Computed values

C10H22CoN4O16P4 [P-1]; HSE06; theoretical band gap 5.08 eV